First-principles data

Crystal  Space group  Case  Functional  Remark  Result
KHSe  I4mm  -  rev-vdW-DF2  -  cell volume per atom 27.5 Å³/atom
Zr3GeO8  I-42m  -  PBEsol  -  average high-frequency dielectric constant 5.253; directionally averaged long-wavelength refractive index 2.292; double refraction (n<sub>e</sub> − n<sub>o</sub>) -0.091
LaRh<sub>2</sub>Zn<sub>2</sub>B  P4/mmm  -  r²SCAN  -  bulk resistivity at room temperature 20.5 μΩ-cm
FeNi<sub>2</sub>Te<sub>4</sub>  C2/m  +3% (001) biaxial strain  CHGNet 0.3.0 (machine-learned potential)  -  cell volume per atom 20.6 Å³/atom
BaMgAu  P4/nmm  -  PBEsol  -  lowest Γ-point phonon frequency excluding acoustic modes (imaginary reported as negative) 48.87 cm^-1
Nb<sub>2</sub>Mo<sub>2</sub>CN<sub>3</sub>  P2/m  -  vdW-DF3-opt2  -  cell volume per atom 10.3 Å³/atom
SrSnSeO<sub>6</sub>  P312  -  PBE0-1/3  -  bulk modulus B<sub>0</sub> 112 GPa
Cd5SSe3Te  Imm2  -  PBEsol  -  CBM effective mass 0.05 m0
Mo<sub>6</sub>RhAg  Pm-3  -  PET-OMat-S (machine-learned potential)  without LO-TO splitting  top zone-centre optical mode 241 cm^-1
CsBaCl3  P4/mbm  on the lattice of CsSrCl3  DD-PBE0  -  calculated smallest direct gap 8.292 eV
Bi<sub>2</sub>SnTe  I-42d  -  r²SCAN  -  calculated band gap 0.00 eV
MgSrAu<sub>2</sub>Zn<sub>2</sub>  P-3m1  -  HSE06  -  density of states within about 0.2 eV of the Fermi energy 0.308 states/eV per atom
zinc germanium arsenide (ZnGeAs<sub>2</sub>)  C2  -  SCAN  -  density of states within about 0.4 eV of the Fermi energy 0.070 states/eV per atom
In<sub>2</sub>C  P6<sub>3</sub>/mmc  -  HSE06  doubtful  calculated band gap 0.21 eV
LaZn2AlGe  Imm2  -  PET-MAD-S 1.6 (machine-learned potential)  -  modulus of rigidity (Hill average) 40.83 GPa; Hill-averaged Young's modulus 104.0 GPa; polycrystalline Poisson's ratio ν (Hill average) 0.274; v<sub>L</sub> (polycrystal) 4.565 km s⁻¹; transverse sound velocity v<sub>t</sub> of the polycrystalline aggregate 2.547 km s⁻¹; θ<sub>D</sub>^el 313.8 K
GePbN2O  Cm, no. 8  -  r²SCAN  -  ρ<sub>calc</sub> 6.387 g/cc; average distance from each atom to its closest neighbor 1.869 Å; a-axis length 11.04 Å; lattice constant b 3.286 Å; unit cell dimension c 5.281 Å; β (conventional cell) 118.5 deg